Computed values

We ran HISS on the (11-20) trigonal Cu3 Ni2 Pt1 surface [P3m1] (thickness t = 5.2 Å) and found that its theoretical VBM–CBM gap is 0.00 eV. We ran LDA+SOC on a sheet of Mo4Se7S [R3m] (1 layer) and found that its theoretical VBM–CBM gap is 1.45 eV. When the (10-10) surface of Ca2Cu3Ga [P63/mmc] (9.2 Å film) is calculated with HISS, the theoretical VBM–CBM gap is 0.00 eV. We ran r2SCAN+SOC on Au2AgIn2Sn [P-4m2] and found that its theoretical VBM–CBM gap is 0.00 eV. We ran WC on tetragonal Ga1 K1 Po2 [I4/mcm] and found that its theoretical VBM–CBM gap is 0.30 eV. We ran HISS on the (001) cubic As1 Co1 Te1 surface [P213] (thickness t = 11.8 Å) and found that its theoretical VBM–CBM gap is 1.18 eV. We ran hybrid DFT (HSE06) on the (100) tetragonal Bi2 Cu1 O4 surface [I4/mmm] (thickness t = 9.8 Å) and found that its theoretical VBM–CBM gap is 0.00 eV. Experimentally, bulk Bi2 Cu1 O4 (phase not stated) has a band gap of 1.5 eV (photocathode material). When the (100) surface of Cs2PbCl2Br2 [I4/mmm] (8.4 Å film) is calculated with DFT (PBEsol), the theoretical VBM–CBM gap is 2.71 eV. When trigonal Mg6 S1 Se2 Te3 [P31m] is calculated with hybrid DFT (HSE06), the theoretical VBM–CBM gap is 2.54 eV. We ran GW (G₀W₀@r2SCAN) on the (10-10) hexagonal Ba3 Bi2 Na3 P1 surface [P-62m] (thickness t = 7.2 Å) and found that its theoretical VBM–CBM gap is 1.00 eV. We ran DFT (PBEsol) on orthorhombic Bi1 Cl1 F2 [Cmcm] and found that its theoretical VBM–CBM gap is 3.34 eV. We ran HSE12s on the (110) monoclinic Fe5 Pd1 Pt4 surface [P2/m] (thickness t = 6.9 Å) and found that its theoretical VBM–CBM gap is 0.00 eV. When monoclinic Cd1 Mg2 Te3 [Cc] is calculated with HISS, the theoretical VBM–CBM gap is 3.02 eV. We ran MS-PBEl on Ti2Os3RuSi2 [Pn-3m] and found that its theoretical VBM–CBM gap is 0.18 eV. We ran hybrid DFT (HSE06) on the (11-20) surface of La2Y3 [R-3m] (3.6 Å film) and found that its theoretical VBM–CBM gap is 0.00 eV. When the (010) monoclinic Cl2 Cs2 F4 Ti1 surface [C2/m] (thickness t = 13.7 Å) is calculated with hybrid DFT (HSE06), the theoretical VBM–CBM gap is 4.84 eV.